Simulation summary

With DFT-r2SCAN, we obtain for the (201) surface of ZnSc2O4 [C2/m] a γ_surf of 0.81 J m⁻².
Calculations on Y2CuSe [R-3m] (temperature: 300, mass of: Cu, mass: 197.0) with Boltzmann equation in r²SCAN+rVV10, with Cu's mass set to 197 (remark: without scattering by electrons or spins; metallic, and in good metals electrons carry most of the heat; the lattice part leaves out scattering by electrons, so may be too high) yield an average lattice thermal conductivity at room temperature (BTE, r2SCAN) with the atomic mass of one element changed of 3.12 W/m·K, a lattice thermal conductivity along the most conductive direction at room temperature (BTE, r2SCAN, atomic mass of one element changed) of 3.74 W/m·K, a r2SCAN BTE phonon thermal conductivity κph in the direction of poorest heat conduction at room temperature, with one element assigned a different mass of 2.81 W/m·K, a ratio of maximum to minimum directional lattice thermal conductivity at room temperature from the Boltzmann transport equation with r2SCAN and an altered atomic mass for one element of 1.33, a κ_lat (avg., isotopically pure, 300 K, r2SCAN-BTE, mass of one element modified) of 3.18 W/m·K and a r2SCAN phonon thermal conductivity in the a direction at room temperature from Boltzmann transport theory with one element's mass artificially altered of 2.81 W/m·K.
Calculations on orthorhombic Ge1 Sc4 Te3 [Cmmm] with DFT-r2SCAN yield a density ρ of 5.38 g/cm^3, an energy relative to competing phases of 16 meV atom⁻¹, a cohesion energy of 4.61 eV/atom and a N(EF) of 0.49 per eV per atom.
With Boltzmann equation in r²SCAN+rVV10, we obtain for rhombohedral ordered MgSe0.5S0.5 [R3m] a Wigner coherence term as a fraction of the total lattice thermal conductivity at room temperature (r2SCAN, Boltzmann transport) of 0.00 %, a lattice thermal conductivity anisotropy ratio κ_max/κ_min at room temperature (BTE, r2SCAN) of 1.49, a worst-direction phonon thermal conductivity kph at room temperature (Boltzmann transport, r2SCAN) of 14.43 W/m·K, a r2SCAN Boltzmann-equation mean phonon linewidth relative to frequency at room temperature of 0.70 % and an average lattice thermal conductivity at room temperature (r2SCAN+rVV10) of 19.1 W/m·K.
Calculations on monoclinic BaSnI4 (barium tin iodide) [P2/c] with perturbation theory (r²SCAN) yield a high-frequency dielectric constant used as input to AMSET of 4.8.
With strained cells' stresses (r²SCAN), we obtain for orthorhombic BaMg2O3 (barium magnesium oxide) [Immm] a longitudinal modulus M passed to AMSET of 208 GPa.
Calculations on normal spinel MgIn2S4 with HSE06 with spin-orbit coupling where it matters, over all directions yield an electron band mass of 0.39 m₀.
Calculations on thortveitite-type Cd2As2O7 [C2/m] with r²SCAN with the gap of HSE06, with independent particles yield a largest principal value of the long-wavelength refractive index n∞ of 1.80 and a WDD single-effective-oscillator energy Eo of 10.0 eV.
With DFT-r2SCAN, we obtain for hexagonal Zr-Ga-Bi compound Zr10Ga3Bi3 [P-62m] a magnetization M of 0.00 μB/atom.
Calculations on scheelite HfGeO4 with DFT-r2SCAN yield a density ρ of 8.45 g/cm^3, an energy relative to competing phases of -14 meV atom⁻¹ and a cohesion energy of 6.42 eV/atom.
Calculations on GaAlSb2 [R3m] with Boltzmann equation in r²SCAN+rVV10 yield a Wigner coherence term as a fraction of the total lattice thermal conductivity at room temperature (r2SCAN, Boltzmann transport) of 0.00 %, a lattice thermal conductivity anisotropy ratio κ_max/κ_min at room temperature (BTE, r2SCAN) of 1.08, a worst-direction phonon thermal conductivity kph at room temperature (Boltzmann transport, r2SCAN) of 38.12 W/m·K, a r2SCAN Boltzmann-equation mean phonon linewidth relative to frequency at room temperature of 0.40 % and a direction-averaged lattice contribution to the thermal conductivity at room temperature from Boltzmann transport theory at the r2SCAN level of 40.16 W/m·K.
Calculations on monoclinic As1 Ge1 Te3 [P21/m] with DFT-HSE06 yield a calculated Eg of 0.00 eV.
With DFT-r2SCAN, we obtain for orthorhombic Ti2Sn3O10 (titanium tin oxide) [Cmmm] a bulk modulus B0 of 218 GPa.
With Boltzmann equation in the hybrid HSE06, we obtain for Sc2S3 [Fddd] a relative coherence contribution to the lattice thermal conductivity at room temperature (BTE, HSE06) of 7.21 %, a ratio of κL along the most conductive direction to that along the least conductive at room temperature (Boltzmann transport, HSE06) of 1.07, a κL along the lowest-κL direction (HSE06, 300 K) of 4.99 W/m·K, an avg. phonon linewidth/frequency (300 K, BTE, HSE06) of 1.24 % and an average lattice thermal conductivity at room temperature from the Boltzmann transport equation (HSE06) of 5.16 W/m·K.
With r²SCANh, we obtain for La2O2(SO4) [C2/c] a formation enthalpy of -2.99 eV/atom.
With PBE0, we obtain for monoclinic Al1 B2 Bi1 O6 [C2] a magnetization M of 0.00 μB/atom.
Calculations on orthorhombic Cl1 S1 Sr1 [Immm] with r²SCAN+U yield a formation enthalpy of -2.22 eV/atom.
Calculations on orthorhombic Ti4GaN2 (titanium gallium nitride) [Cmcm] with DFT-r2SCAN yield a bulk modulus B0 of 195 GPa.
Calculations on tetragonal LiMnN2 (lithium manganese nitride) [I-42d] with r²SCAN+DMFT at 600 K with a fixed double counting yield a relative change in ρ at one-tenth of the assumed scattering rate of 45 % and a κe(600 K) from paramagnetic DMFT of 9.3 W/m·K.
With strained cells' levels (r²SCAN, without spin-orbit coupling), we obtain for kesterite Cu2ZnSnS4 (temperature: 300, bands: hse06, carriers: electrons, doping: 19) a deformation potential constant E1 for electrons of 5.1 eV.
As measured, Fe (Im-3m) has a mean surface energy of 2.1 J/m² (generally measured just below the melting point). With DFT-r2SCAN, we obtain for a (321)-oriented bcc Fe surface a γ_surf of 2.61 J m⁻².
With DFT-r2SCAN, we obtain for monoclinic Cd1 Cu2 S2 Se2 Si1 [C2] a formation enthalpy of -0.56 eV/atom.
Calculations on tetragonal N11 Si6 Y3 [P4bm] (wavelength: 193, thickness: 2000, diameter: 50, bias: 3, gap: HSE06, bands: semilocal, electron mobility: 20) with AMSET (on r²SCAN's bands) (remark: with an input set by hand) yield a μp in the photodiode of 10.0 cm2/V·s.
With DFT-r2SCAN, we obtain for GaGeO2 [R3m] a volume per atom of 12.2 Å^3/atom.